CoMn₂Se₄ (space group #12) by r2SCAN => NN Co–Se separation 2.46 angstrom, NN Mn–Se separation 2.54 angstrom
Tl₃PmSm₂S₆ (space group #12) by r²SCAN+rVV10 (remark: 4f levels left out) => energy above hull (E_hull) 0.0 meV/atom, volumetric mass density 6.42 g/cm3, formation enthalpy with spin-orbit coupling -1.668 eV per atom
Sr₂MgSbAs (space group #36) by r²SCAN+rVV10 => elastic constant C11 86.3 GPa, elastic constant C12 26.3 GPa, elastic constant C13 28.0 GPa, elastic constant C22 65.6 GPa, elastic constant C23 22.8 GPa, elastic constant C33 63.5 GPa
Ba₂Pt₈P (space group #38) by r2SCAN => elastic constant C11 244 GPa, elastic constant C12 120 GPa, elastic constant C13 114 GPa, elastic constant C22 186 GPa, elastic constant C23 99.1 GPa, elastic constant C33 212 GPa
PbSnF6 (space group R-3) by r2SCAN => NN Sn–F separation 1.98 angstrom, NN Pb–F separation 2.46 angstrom
SbO₂H₅Cl₆ (space group #15) by r²SCAN+rVV10 => electron effective mass m* along a direction tilted 5° from the reciprocal axis a* 0.68 mₑ, electron m* (∥ b) 1.1 mₑ, electron effective mass along a direction 5° from [001] 1.4 mₑ
Tl₂MnPuCl₈ (space group #10) by r²SCAN+U+rVV10 => calculated band-gap energy 0.4 eV
La₄As₂PTe (space group #10) by r²SCAN+rVV10 (remark: metallic, and in good metals electrons carry most of the heat) => bulk/shear modulus ratio 1.70, longitudinal sound velocity 4.61 km s⁻¹, shear wave velocity 2.64 km s⁻¹, mean sound velocity v_m 2.94 km s⁻¹, Debye characteristic temperature 281 K, lower limit of lattice thermal conductivity 0.57 W m⁻¹ K⁻¹
BaSr7MnTi7O24 (space group R3m) by r²SCAN+U => effective mass of electrons 1.70 mₑ
TiRhAl (space group #189) by r2SCAN => D(E_F) 0.32 per eV per atom
NbVGa₂ (space group #123) by r2SCAN => abs. cross section per particle volume (small sphere in water, 400–700 nm) 16 μm²/μm³, abs. cross section per particle volume (small sphere in water, 700–1350 nm) 4.2 μm²/μm³
BaNiIr₂ (space group #166) by r2SCAN => NN Ni–Ir separation 2.51 angstrom, NN Ba–Ir separation 3.02 angstrom
La₁₀Ga₅Br₄ (space group #140) by r²SCAN+rVV10 => Ga–Ga nearest-neighbor distance 2.82 angstrom, NN La–Br separation 3.09 angstrom, NN La–Ga separation 3.09 angstrom
La2Pt4GeP3 (space group P-4m2) by r2SCAN => principal EFG component V_zz at the La site -1.96 ×10²¹ V/m², asymmetry parameter η of the La EFG tensor 0.38, magnitude of e²qQ/h at the La site 9.74 MHz, highest zero-field quadrupole resonance frequency of the La nuclei 2.06 MHz, principal EFG component V_zz at the Ge site -9.19 ×10²¹ V/m², asymmetry parameter η of the Ge EFG tensor 0.00
SrZnTeO₅ (space group #15) by r2SCAN => effective mass of electrons 0.37 mₑ
V₂O₃F₃ (space group #1) by r²SCAN+U => saturation magnetisation μ_0M_s 0.12 T